reactant complex of the gas-phase reaction Hf(CH3O)(MeCp)2(CH3) + B(OH)(OSiH3)2 → Hf(OB(OSiH3)2)(MeCp)2(CH3) + CH3OH, singlet; second reactant: a molecular model of boron's hydroxyl; surface modeled: silica by ωB97M-V//ωB97X-D3(BJ) (remark: not checked against measurements) -> relative enthalpy at 298 K (vs. separated reactants) -43.2 kJ mol⁻¹